compound; system; method; remark; distance from Ir to its nearest neighbor [angstrom]
single interstitial Ir atom in a-Y2O3; charge +2, mean over cells' lowest sites; DFT (r2SCAN); "this method missed its lab check; a learned potential made the glass"; 1.95